aluminum nitride, Ti–Zn defect pair (Ti_{Al}–Zn_{Al}), charge -1, spin 1/2, about Cs symmetry, nucleus: Al with 4 N at 1.85 to 1.90 Å, 3.19 Å from the atom with the most spin, mean of 2 alike | hybrid DFT (HSE06) (remark: the isotropic part lacks core polarization) | isotropic ²⁷Al hyperfine coupling a: 11.3 MHz | axial ²⁷Al hyperfine coupling b (A∥ = a + 2b): 0.96 MHz
alpha-alumina, Ge–Si defect pair (Ge_{Al}–Si_{Al}), charge +1, spin 1/2, about C1 symmetry, nucleus: Al with 6 O at 1.84 to 2.00 Å, 3.43 Å from the atom with the most spin | hybrid DFT (HSE06) (remark: this charge is never the stable one; the isotropic part lacks core polarization) | isotropic ²⁷Al hyperfine coupling a: 7.21 MHz | axial ²⁷Al hyperfine coupling b (A∥ = a + 2b): 0.96 MHz